DFT results

r2SCAN+rVV10 run on sulphur (S) in P3₁21, no. 152 finished: mean electron mass = 1.50 electron masses
r2SCAN+rVV10 run on C₁₃H₁₁NOS in P2₁, no. 4 finished: mean electron mass = 4.10 electron masses
r2SCAN meta-GGA run on SrGeOS in Pbcm, no. 57 finished: mean electron mass = 0.69 electron masses
r2SCAN+U run on FeNiAg₂F₇ in Imma, no. 74 finished: mean electron mass = 9.60 electron masses
r2SCAN+U run on CoTiO3 in R-3 finished: mean electron mass = 6.10 electron masses
r2SCAN+rVV10 run on LaCeGeI2 in P3m1 finished: mean electron mass = 0.45 electron masses
r2SCAN+U+rVV10 run on MnTl₆Br₈ in Fm3̄m, no. 225 finished: mean electron mass = 0.32 electron masses
r2SCAN meta-GGA run on Na2TiSe3 in C2/m finished: mean electron mass = 2.60 electron masses
r2SCAN meta-GGA run on Tm₅DyN₆ in C2/m, no. 12 finished: mean electron mass = 0.20 electron masses
r2SCAN meta-GGA run on RbCuC₂O₆ in R3̄, no. 148 finished: mean electron mass = 14.00 electron masses
r2SCAN+rVV10 run on LaTl₅Cl₈ in I4̄, no. 82 finished: mean electron mass = 1.70 electron masses
r2SCAN+U run on TcCrO₄Cl in P1̄, no. 2 finished: mean electron mass = 11.00 electron masses
r2SCAN meta-GGA run on Zn₃YP₃ in P6₃/mmc, no. 194 finished: mean electron mass = 0.53 electron masses
r2SCAN+U run on Fe₃Li₃O₈ in C2/m, no. 12 finished: mean electron mass = 1.10 electron masses
r2SCAN meta-GGA run on cobalt hydrogencyanamide (CoC₂N₄H₂) in Pnnm, no. 58 finished: mean electron mass = 2.70 electron masses
r2SCAN+rVV10 run on Cs2PuI2Cl4 in C2/m finished: mean electron mass = 13.00 electron masses
r2SCAN+U run on V₄GaLiO₈ in I4̄, no. 82 finished: mean electron mass = 13.00 electron masses
r2SCAN meta-GGA run on Sc₃AuO₆ in P1̄, no. 2 finished: mean electron mass = 2.00 electron masses
r2SCAN meta-GGA run on Y₂ErDyN₄ in P2/m, no. 10 finished: mean electron mass = 0.21 electron masses
r2SCAN meta-GGA run on K₃Al₂P₃O₁₂ in Pna2₁, no. 33 finished: mean electron mass = 0.55 electron masses
r2SCAN+rVV10 run on C9H18ClN in P21 finished: mean electron mass = 1.30 electron masses
r2SCAN meta-GGA run on Cu₃Ca₂O₅ in Immm, no. 71 finished: mean electron mass = 2.40 electron masses
r2SCAN meta-GGA run on ScCaF₅ in Immm, no. 71 finished: mean electron mass = 3.70 electron masses
r2SCAN+rVV10 run on C19H14N2 in P-1 finished: mean electron mass = 3.20 electron masses